First-principles data

Q: What does PET-MAD-S 1.6 (machine-learned potential) give for Ag8SbAs2 (space group C2/m, monoclinic)?
A: The highest zone-centre vibration of the computed cell is 202.1 cm⁻¹.

Q: What does SevenNet-l3i5 (machine-learned potential) give for Pb2Mg2As2O8ClF (space group C2, monoclinic)?
A: The highest zone-centre vibration of the computed cell is 775.6 cm⁻¹.